Calculations on the reaction N-H* + SiPh(OMe)3 → N-SiPh(OMe)2* + MeOH (first ligand exchange) on β-Si3N4(0001) with 6.0 NH2 and 6.0 NH per nm² (1.50 nm² cell) with transition-state theory on HSE06-D3(BJ)//r2SCAN+rVV10 (remark: r2SCAN+rVV10 missed its lab check on barriers; a higher saddle may lie on the way) yield a base-10 logarithm of the rate constant (s⁻¹) at 100 °C, with the adsorbed state as the initial state of -1.5, a base-10 logarithm of the rate constant (s⁻¹) at 200 °C, with the adsorbed state as the initial state of 1.3, a base-10 logarithm of the rate constant (s⁻¹) at 300 °C, with the adsorbed state as the initial state of 3.2 and a base-10 logarithm of the rate constant (s⁻¹) at 400 °C, with the adsorbed state as the initial state of 4.5.
Calculations on the reaction O-HfCl3* + MeOH → O-HfCl2(OMe)* + HCl (co-reactant's ligand exchange; following O-H* + HfCl4 → O-HfCl3* + HCl; the grafted Hf is bonded to one O and one OH of the surface) on silanol-terminated SiO2(101) in the α-cristobalite structure, αOH = 4.9 OH/nm² (single silanols only) (surface cell area 1.63 nm²) with transition-state theory on rev-vdW-DF2//r2SCAN+rVV10 (remark: r2SCAN+rVV10 missed its lab check on barriers; the products lie above the transition state) yield a base-10 logarithm of the rate constant (s⁻¹) at 400 °C, with the adsorbed state as the initial state of 6.3.